Calculated properties

With DFT-r2SCAN, we obtain for BaTi5O11 (P21/c) an optical dielectric constant calculated with r2SCAN of 5.38.